When the band of the twist of SiH2 bonded to Ge and Si (mixed with the rock of SiH3 bonded to Si; wag of SiH2 bonded to Ge and Si; one mode per cell) at the reacting site after the step Si2H6(g) → Si2H5* + H* (at the two atoms of one dimer (bare Si and bare Ge)) on (2×1) Si(001) with H termination everywhere else (simulation cell of 2.4 nm²) is calculated with rev-vdW-DF2 (remark: the product may have lower forms), the harm. freq. is 639 1/cm. We ran PBEsol at r2SCAN's lattice on a carbon–oxygen defect pair (Cᵢ–Oᵢ) in 4H-silicon carbide (4H polytype, charge +2, Cs symmetry, local vibrational mode: the highest of 6 found about its light atoms, mainly a stretch of C-C) (remark: further local modes may be missing) and found that its harm. freq. is 1503 1/cm. When the band of the Mo-N stretch of N bonded to Mo and Si (mixed with the twist of NH2 bonded to two Si; Si-N stretch of N bonded to Mo and Si; one mode per cell) at the reacting site before the step N-MoF5* + NH3 → N-MoF4(NH2)* + HF (earlier: MoF6 binds at N-H and loses F as HF; one surface proton had also moved) on β-Si3N4(0001) with 6.0 NH2 and 6.0 NH per nm² (1.5 nm² cell) is calculated with rev-vdW-DF2 (remark: such values missed their lab check in r2SCAN+rVV10), the harm. freq. is 1068 1/cm. When the band of the umbrella of CH3 bonded to C (one mode per cell) at the reacting site after the step O-H* + Si(nPr)Cl3 → O-Si(nPr)Cl2* + HCl on alpha-cristobalite SiO₂ (101) surface carrying 4.9 × 10¹⁴ single silanols/cm² (simulation cell of 1.6 nm²) is calculated with PBEsol (remark: such values missed their lab check in r2SCAN+rVV10; the product may have lower forms), the harm. freq. is 1338 1/cm. When the band of the O-H stretch of weakly hydrogen-bonded OH bonded to two Al (3 modes per cell) at the reacting site before the step O-H* + O-HfCl3* → (O)2HfCl2* + HCl (earlier: HfCl4 binds at O-H and loses Cl as HCl) on hydroxylated α-Al2O3(0001), with 15.3 bridging OH per nm² (1.4 nm² cell) is calculated with rev-vdW-DF2 (remark: such values missed their lab check in r2SCAN+rVV10), the intensity-weighted mean harmonic frequency is 3572 1/cm. When the band of the rock of NH2 bonded to Al (mixed with the Al-N stretch of NH2 bonded to Al; 6 modes per cell) at the reacting site before the step N-H* + MoO2Cl2 → N-MoO2Cl* + HCl on AlN(10-10), with one NH2 on each top Al and one H on each top N (0.9 nm² cell) is calculated with rev-vdW-DF2, the intensity-weighted mean harmonic frequency is 728 1/cm. When N on O's site next to interstitial H in InGaZnO4 (P2/m) (Ga and Zn ordered in rows, charge 0, Cs symmetry, local vibrational mode: the highest of 3, mainly a stretch of N-H) is calculated with HSE06 at r2SCAN's lattice, the harm. freq. is 3561 1/cm. When a vacancy–hydrogen defect pair (v_N–Hᵢ) in α-gallium nitride (charge 0, Cs symmetry, local vibrational mode: the highest of 3, an asymmetric Ga-H-Ga stretch) is calculated with HSE06 at r2SCAN's lattice (remark: rough, as the stretch pulls hard on its neighbours), the harm. freq. is 1750 1/cm. We ran HSE06 at r2SCAN's lattice on a scandium–hydrogen defect pair (Sc_Hf–Hᵢ) in monoclinic hafnia (charge 0, C1 symmetry, local vibrational mode: the 2nd highest of 3, a bend or wag of H across its bond to O) and found that its harm. freq. is 1003 1/cm. When the band of the antisymmetric deformation of CH3 bonded to Si (6 modes per cell) at the reacting site after the step O-H* + SiMe3(NMe2) → O-SiMe3* + HNMe2 on hydroxylated wurtzite ZnO(0001) (5.6 bridging OH/nm²) (simulation cell of 1.1 nm²) is calculated with r2SCAN+rVV10 (remark: such values missed their lab check in r2SCAN+rVV10; the slab has an unscreened polarization field; the product may have lower forms), the intensity-weighted mean harmonic frequency is 1452 1/cm and the harmonic band position after H → D exchange is 1048 1/cm. We ran HSE06 at r2SCAN's lattice on a fluorine–oxygen defect pair (Fᵢ–Oᵢ) in zincblende SiGe (an ordered alloy, charge -1, Cs symmetry, local vibrational mode: the 2nd highest of 7 found about its light atoms) (remark: the defect has a further local mode, which wasn't calculated) and found that its harmonic frequency calculated in the 64-atom host supercell with one k-point is 562 1/cm. When gaseous Ge(O)H2⁺ (doublet, cation of: dihydridooxogermanium) is calculated with ωB97X-D3(BJ) (remark: the ion is at best metastable), the mode 1 harmonic frequency (6 modes sorted low to high) is 483 1/cm, the mode 2 harmonic frequency (6 modes sorted low to high) is 660 1/cm, the mode 3 harmonic frequency (6 modes sorted low to high) is 786 1/cm, the mode 4 harmonic frequency (6 modes sorted low to high) is 810 1/cm, the mode 5 harmonic frequency (6 modes sorted low to high) is 2252 1/cm and the mode 6 harmonic frequency (6 modes sorted low to high) is 2304 1/cm. When gaseous Ga(SH) (name: (sulfanyl)gallium) is calculated with ωB97X-D3(BJ), the mode 1 harmonic frequency (3 modes sorted low to high) is 357 1/cm, the mode 2 harmonic frequency (3 modes sorted low to high) is 504 1/cm and the mode 3 harmonic frequency (3 modes sorted low to high) is 2728 1/cm. When the band of the antisymmetric deformation of SiH3 bonded to Si (2 modes per cell) at the reacting site after the step SiH4(g) → SiH3* + H* (at the two atoms of one dimer (bare Si and bare Si)) on clean Si0.75Ge0.25(001)-2×1 (simulation cell of 2.4 nm²) is calculated with rev-vdW-DF2 (remark: the product may have lower forms), the intensity-weighted mean harmonic frequency is 902 1/cm.